- monoclinic ordered Ta0.5Nb0.5Ga3(010) surface (space group C2/m), 5.7 Å thick layer: DFT-PBE mean nearest-neighbour distance 2.675 angstrom, film thickness measured between the outermost atomic centers 3.968 angstrom, minimum interatomic distance 2.586 angstrom
- zinc-blende HgSe (space group F-43m), (110) surface, 11.1 Å film: DFT-PBE mean nearest-neighbour distance 2.659 angstrom, film thickness measured between the outermost atomic centers 9.216 angstrom, minimum interatomic distance 2.638 angstrom
- tetragonal Li2AuNiO4(100) surface (space group I-4m2), 10.8 Å thick layer: DFT-PBE mean nearest-neighbour distance 1.981 angstrom, film thickness measured between the outermost atomic centers 9.090 angstrom, minimum interatomic distance 1.800 angstrom
- orthorhombic V3B4(100) surface (space group Immm), 7.4 Å thick layer: DFT-PBEsol mean nearest-neighbour distance 1.929 angstrom, film thickness measured between the outermost atomic centers 5.931 angstrom, minimum interatomic distance 1.709 angstrom
- ScTaO4 (space group I41md), (110) surface, 7.1 Å film: DFT-PBEsol mean nearest-neighbour distance 1.919 angstrom, film thickness measured between the outermost atomic centers 6.752 angstrom, minimum interatomic distance 1.843 angstrom
- orthorhombic V3Mn(010) surface (space group Cmmm), 8.5 Å thick layer: DFT-PBE (remark: doubtful) mean nearest-neighbour distance 2.449 angstrom, film thickness measured between the outermost atomic centers 6.337 angstrom, minimum interatomic distance 2.412 angstrom
- trigonal MgCdZnO3(11-20) surface (space group P3m1), 8.3 Å thick layer: DFT-PBEsol mean nearest-neighbour distance 1.960 angstrom, film thickness measured between the outermost atomic centers 7.205 angstrom, minimum interatomic distance 1.842 angstrom
- FeB-type TiSi (space group Pnma), (100) surface, 13.1 Å film: DFT-PBE mean nearest-neighbour distance 2.471 angstrom, film thickness measured between the outermost atomic centers 11.44 angstrom, minimum interatomic distance 2.385 angstrom
- spinel TiS2(001) surface, 4.8 Å thick layer: DFT-PBE mean nearest-neighbour distance 2.301 angstrom, film thickness measured between the outermost atomic centers 2.725 angstrom, minimum interatomic distance 2.301 angstrom
- rhombohedral PtPd2Bi3(11-20) surface (space group R-3c), 3.7 Å thick layer: DFT-PBEsol mean nearest-neighbour distance 2.737 angstrom, film thickness measured between the outermost atomic centers 2.094 angstrom, minimum interatomic distance 2.731 angstrom
- WSi2, (001)-oriented film, approximately 8 Å thick, with Ge on the outermost Si sites: DFT-PBEsol mean nearest-neighbour distance 2.610 angstrom, thickness between the outermost atoms 6.736 angstrom, substituent–host nearest-neighbor distance in the film 2.700 angstrom
- monoclinic ordered Hf0.5Ti0.5S2 (space group P2/m), ultrathin sheet, thickness of 2 layers: PBE+D3(BJ) mean nearest-neighbour distance 2.448 angstrom, thickness between the outermost atoms 8.596 angstrom, mean interlayer distance 5.670 angstrom
- epsilon-TaN(10-10) surface (space group P-62m), 12.0 Å thick layer: DFT-PBEsol mean nearest-neighbour distance 2.077 angstrom, film thickness measured between the outermost atomic centers 10.13 angstrom, minimum interatomic distance 2.039 angstrom
- rhombohedral Al2CS(11-20) surface (space group R3m), 13.8 Å thick layer: DFT-PBE mean nearest-neighbour distance 2.022 angstrom, film thickness measured between the outermost atomic centers 12.64 angstrom, minimum interatomic distance 1.843 angstrom
- rhombohedral K4ZnP2(11-20) surface (space group R-3m), 14.2 Å thick layer: DFT-PBE mean nearest-neighbour distance 2.799 angstrom, film thickness measured between the outermost atomic centers 11.40 angstrom, minimum interatomic distance 2.220 angstrom
- trigonal CrFeSeTe(11-20) surface (space group P3m1), 7.7 Å thick layer: DFT-PBEsol mean nearest-neighbour distance 2.433 angstrom, film thickness measured between the outermost atomic centers 6.882 angstrom, minimum interatomic distance 2.337 angstrom